DFT results

compound; space group; system; theory; remark; static dielectric constant
tetragonal Ca₄PbTe₅; I4/mmm, tetragonal; under 1 GPa pressure; PBEsol; doubtful; 22.3
Mg2CdZnTe4; Cm; +0.75% uniaxial strain along [010]; r²SCAN; -; 8.9
monoclinic KH₂N; P2₁/m, monoclinic; -; r²SCAN; -; 11.4
trigonal RbAg₃Te₂; P-3m1, trigonal; +1.6% (0001) biaxial strain, out-of-plane dimension fixed; r²SCAN+D4; -; 7.0